First-principles data

Compound	Symmetry	System	Theory	Result
monoclinic SnZnSeTe	Pm	(001)-plane biaxial strain: -3%, cell clamped out of plane	DFT-r2SCAN	mean distance to the nearest neighbour 2.526 Å; shortest distance from Zn to its first shell of neighbours 2.379 Å; longest distance from Zn to its first shell of neighbours 2.564 Å
ordered Ge$_{0.5}$Sn$_{0.5}$SSe	-	ultrathin sheet	DFT-PBE	mean distance to the nearest neighbour 2.527 Å; height between the outermost atoms 3.123 Å; lattice constant a 3.666 Å; lattice constant b 6.341 Å; mean distance from the Ge site to its 6 nearest neighbours 2.549 Å
monoclinic Co$_4$NiSi$_{10}$	C2/m	under uniaxial strain of -3.6% in the [010] direction, other dimensions fixed	DFT-PBE	mean distance to the nearest neighbour 2.282 Å; shortest distance from Ni to its first shell of neighbours 2.301 Å; longest distance from Ni to its first shell of neighbours 2.339 Å
tetragonal CdSnO$_2$	I4mm	cell parameters taken from MgSnO$_2$	PBE+D3(BJ)	mean distance to the nearest neighbour 2.142 Å; mean distance from the Cd site to its 4 nearest neighbours 2.247 Å
orthorhombic perovskite strontium zirconate	Pnma	(001)-plane biaxial strain: +2.25%, cell clamped out of plane	DFT-PBEsol	mean distance to the nearest neighbour 2.201 Å; shortest distance from O to its first shell of neighbours 2.110 Å; longest distance from O to its first shell of neighbours 2.130 Å
ordered Sn$_{0.5}$Ge$_{0.5}$Se	-	ultrathin sheet, +2.4% equibiaxial in-plane strain	rev-vdW-DF2	mean distance to the nearest neighbour 2.618 Å; height between the outermost atoms 8.348 Å; shortest distance from Sn to its first shell of neighbours 2.739 Å
tetragonal SrTi$_2$GeO$_6$	P4/mmm	cell parameters taken from SrTi$_2$SnO$_6$	DFT-PBEsol	mean distance to the nearest neighbour 2.102 Å; mean distance from the Ge site to its 12 nearest neighbours 2.745 Å
rhombohedral HgPbSTe	R3m	cell parameters taken from CdPbSTe	DFT-PBEsol	mean distance to the nearest neighbour 2.889 Å; mean distance from the Hg site to its 6 nearest neighbours 2.904 Å
trigonal Co$_2$Ni$_2$CuPd	P3m1	under uniaxial strain of +2% in the [0001] direction, other dimensions fixed	DFT-PBE	mean distance to the nearest neighbour 2.508 Å; shortest distance from Cu to its first shell of neighbours 2.577 Å; longest distance from Cu to its first shell of neighbours 2.603 Å
Sc2BiAlO6	R3	+2.25% shear strain between [11-20] and [0001]	DFT-PBE	mean distance to the nearest neighbour 2.018 Å; shortest distance from Sc to its first shell of neighbours 2.060 Å; longest distance from Sc to its first shell of neighbours 2.283 Å
rhombohedral AgLiCl$_2$	R$\bar{3}$m	under uniaxial strain of +1% in the [0001] direction, other dimensions fixed	DFT-PBEsol	mean distance to the nearest neighbour 2.620 Å; shortest distance from Ag to its first shell of neighbours 2.728 Å; longest distance from Ag to its first shell of neighbours 2.728 Å
orthorhombic HfZr$_2$SiS$_8$	Pmm2	cell parameters taken from HfZr$_2$TiS$_8$	DFT-PBEsol	mean distance to the nearest neighbour 2.529 Å; mean distance from the Si site to its 8 nearest neighbours 2.590 Å
ZrSnS$_2$Se$_2$	-	ultrathin sheet, +1% equibiaxial in-plane strain	DFT-PBEsol	mean distance to the nearest neighbour 2.612 Å; height between the outermost atoms 3.199 Å; shortest distance from S to its first shell of neighbours 2.556 Å; longest distance from S to its first shell of neighbours 2.655 Å
orthorhombic copper indium diselenide (CuInSe$_2$)	Pmn2$_1$	(010)-plane biaxial strain: +2%, cell clamped out of plane	DFT-PBE	mean distance to the nearest neighbour 2.523 Å; shortest distance from Se to its first shell of neighbours 2.463 Å; longest distance from Se to its first shell of neighbours 2.740 Å
tetragonal Sr$_3$Zr$_2$S$_4$Te$_3$	I4mm	cell parameters taken from Ba$_3$Zr$_2$S$_4$Te$_3$	DFT-PBE	mean distance to the nearest neighbour 2.741 Å; mean distance from the Sr site to its first shell of neighbours 3.533 Å
orthorhombic HfGe$_2$NbO$_8$	C222	under uniaxial strain of +2.4% in the [010] direction, other dimensions fixed	DFT-PBE	mean distance to the nearest neighbour 1.991 Å; shortest distance from O to its first shell of neighbours 1.966 Å; longest distance from O to its first shell of neighbours 2.147 Å
alpha-quartz beryllium fluoride	P3$_1$21	(0001)-plane biaxial strain: +1.5%, cell clamped out of plane	DFT-PBEsol	mean distance to the nearest neighbour 1.554 Å; shortest distance from Be to its first shell of neighbours 1.554 Å; longest distance from Be to its first shell of neighbours 1.557 Å
rhombohedral RuNi	R$\bar{3}$m	(0001)-plane biaxial strain: +1.5%, cell clamped out of plane	DFT-PBE	mean distance to the nearest neighbour 2.604 Å; shortest distance from Ru to its first shell of neighbours 2.604 Å; longest distance from Ru to its first shell of neighbours 2.659 Å
Sr4RhTaO8	C2/m	+2.25% shear strain between [100] and [010]	DFT-PBEsol	mean distance to the nearest neighbour 2.112 Å; shortest distance from Ta to its first shell of neighbours 1.939 Å; longest distance from Ta to its first shell of neighbours 1.992 Å
orthorhombic RuCuAl	Imma	cell parameters taken from CoCuAl	DFT-PBEsol	mean distance to the nearest neighbour 2.459 Å; mean distance from the Ru site to its 6 nearest neighbours 2.357 Å
orthorhombic ordered Hf$_{0.75}$Zr$_{0.25}$O$_2$	Pmm2	cell parameters taken from Hf$_3$TiO$_8$	DFT-PBE	mean distance to the nearest neighbour 2.053 Å; mean distance from the Zr site to its 4 nearest neighbours 2.064 Å
monoclinic TaCr$_3$VN$_5$	Cm	under uniaxial strain of +3.6% in the [010] direction, other dimensions fixed	DFT-PBEsol	mean distance to the nearest neighbour 2.014 Å; shortest distance from Ta to its first shell of neighbours 2.088 Å; longest distance from Ta to its first shell of neighbours 2.152 Å
BaSrRu2O6	Imm2	+1% biaxial strain in the (001) plane, other dimensions held	DFT-PBE	mean distance to the nearest neighbour 2.145 Å; shortest distance from Ba to its first shell of neighbours 2.664 Å; longest distance from Ba to its first shell of neighbours 3.040 Å
rhombohedral Nb$_3$N$_2$	R$\bar{3}$m	cell parameters taken from Hf$_3$N$_2$	DFT-PBE	mean distance to the nearest neighbour 2.235 Å; mean distance from the Nb site to its first shell of neighbours 2.254 Å